## Na3Bi2UTe6 (space group C2/m)
r2SCAN+rVV10 results
magnitude of the U spin magnetic moment with spin-orbit coupling: 2.59 μB

## Ta2FeB2 (space group Immm)
r2SCAN results
magnitude of the Fe spin magnetic moment with spin-orbit coupling: 1.98 μB
total spin moment (SOC included): 2.03 μB per formula unit

## LiPb2US5 (space group Cmc21)
r2SCAN+rVV10 results
magnitude of the U spin magnetic moment with spin-orbit coupling: 1.06 μB

## TlCuMnSe2 (space group I-4m2)
r2SCAN results
magnitude of the Mn spin magnetic moment with spin-orbit coupling: 4.06 μB